First-principles data

Crystal  Case  Theory  Remark  ΔE$_B$(N 1s) relative to N coordinated by 2 H and one N in N$_2$H$_4$ gas [eV]
(101) surface of α-cristobalite SiO$_2$ with a single-silanol density of 4.9 nm⁻²  N atom (in Cl3H3MoN2; bonded to H, N and Mo) of the adsorbed product of the step O-MoCl4* + N2H4 → O-MoCl3(NHNH2)* + HCl (earlier: MoCl5 binds at O-H and loses Cl as HCl), coverage 0.61 per nm²  HSE06 ΔSCF on r²SCAN+rVV10 geometries  not checked against measurements; the product may have lower forms  0.05